First-principles data

## OH/H-terminated Si(100)-(2×1) (one of each per dimer, all OH on the same side of the dimer row), N atom (in a molecule with no bond to the surface; bonded to H and 2 Si; accepting an H bond from O, donating an H bond to O) of intact adsorbed SiMe3(NHSiMe3), coverage 0.85 per nm²
r2SCAN ΔSCF on r2SCAN+rVV10 geometries results
remark: not checked against measurements; the surface is metastable, as it has a lower form
core-level N 1s binding-energy shift (relative to N bonded to H and 2 Si in gaseous SiMe3(NHSiMe3)): -0.74 eV
initial-state part of the N 1s shift (relative to N bonded to H and 2 Si in gaseous SiMe3(NHSiMe3)): 0.53 eV
final-state (screening) part of the N 1s shift (relative to N bonded to H and 2 Si in gaseous SiMe3(NHSiMe3)): -1.27 eV

## a-InGaZnO (In:Ga:Zn = 4:1:1), In atom (bonded to 6 O at 2.11 to 2.29 Å), defect-free, quenched sample 6
LAK on r2SCAN geometries results
remark: such values missed their lab check, which had only other elements; a learned potential made the glass
quadrupole coupling C_Q of ¹¹⁵In: 112 MHz

## w-aluminium nitride, Al-site Ca next to Al-site Ge, charge -1, spin 1/2, about C1 symmetry, nucleus: N with 3 Al at 1.86 to 1.87 Å and 1 Ge at 1.97 Å, 1.97 Å from the atom with the most spin
r2SCAN on HSE06 geometries results
remark: this charge is never the stable one; in a test radical the isotropic part was over 25% off the all-electron value
isotropic ¹⁴N hyperfine coupling a: 73.1 MHz
axial ¹⁴N hyperfine coupling b (A∥ = a + 2b): 7.22 MHz

## Er-substituted polar orthorhombic HfO2 with Er on 6.25% of cation sites and 1.56% of the O sites vacant to compensate it, (111) film at -2% biaxial strain, one quasi-random Hf30Er2O63 cell, uniform polarization reversal with oxygen crossing the cation planes, through Pbcm
DFT-LDA results
remark: not checked against measurements
switching barrier: 149.6 meV per formula unit
energy of the reversed state relative to the start, with the dopants left in place: 8.4 meV per formula unit
spontaneous polarization (half the charge switched along c): 66.0 μC/cm²

## Ru(0001) with a quarter monolayer of atomic oxygen adsorbed at hcp hollows in a (2×2) arrangement, C atom (bonded to 3 H and Si; C-Si 1.86 Å; one of 2 alike) of intact adsorbed SiMe3(NEt2), coverage 0.99 per nm²
RPBE ΔSCF on r2SCAN+rVV10 geometries results
remark: not checked against measurements; the hole is probably overscreened in this small cell
core-level C 1s binding-energy shift (relative to C bonded to 3 H and Si in gaseous SiMe3(NEt2), after adding the adsorbate-free surface's work function): -0.18 eV

## splitting of surface-bound MoOCl4 into adsorbed MoCl4 and one oxygen adatom on the silicon-terminated (112) face of tetragonal MoSi2 precovered with 6.5 chlorine atoms per square nanometer, 1.24 nm² cell
rev-vdW-DF2 results
remark: this method missed its lab check on clean surfaces' barriers; the surface itself rearranges; the layer rearranges into a higher form than its reference, and a lower one may exist; an adsorbed state may be short-lived; may include a further rebuilding of the surface; the barrier may be far too high, as the top wasn't joined to the reactant; no saddle, as the path falls straight to the products
energy of the proposed path's top above the adsorbed reactant: 0.50 eV

## vacant O site near the interface of Al-doped HfO2/SiO2 on Si(001), 0.8 Å into the amorphous SiO2 from interface 2, the first interface of SiO2 with HfO2, total charge 0, reaction: Si-Si + H2 → Si-H + H-Si
RPBE results
remark: one path at one site in one model; may include a change elsewhere in the stack; not checked against measurements
energy of the initial state relative to the neutral site alone and H2 in the gas: 0.42 eV
energy of the transition state relative to the neutral site alone and H2 in the gas: 3.08 eV
energy of the final state relative to the neutral site alone and H2 in the gas: 0.60 eV

## ordered Hf0.5Zr0.5O2 [Pc], Hf-site Rh, polar orthorhombic phase, Hf and Zr in alternate (001) planes, charge +1, spin 1, about C1 symmetry, nucleus: O with 1 Rh at 2.04 Å, 2 Zr at 2.14 to 2.27 Å and 1 Hf at 2.40 Å, 2.04 Å from the atom with the most spin
HSE06 hybrid DFT results
net p spin on the atom (in its PAW sphere): 0.063 electrons